First-principles data

According to r²SCAN, Sr2InN in Cmcm has a volume of 26.1 Å³/atom.